Formula & Method & Remark & Segregation energy from its most stable site in bulk Cu (negative if bound) [eV] \\
\hline
C diffusion along the Σ19 (331)[1-10] symmetric tilt grain boundary in fcc Cu & PBEsol & the same calculation in r2SCAN missed its lab check & -0.98 \\